the gas-phase silylation SiHCl3 + SiH2Cl2 → SiHCl2SiHCl2 + HCl by ωB97X-D3(BJ) → Si-Cl distance (reacting bond in the first reactant) 2.03 Å, Si-Cl Mayer bond order (reacting bond in the first reactant) 1.22, Hirshfeld charge on the Si in the first reactant 0.35 e, H-Si distance (reacting bond in the second reactant) 1.47 Å, H-Si Mayer bond order (reacting bond in the second reactant) 0.94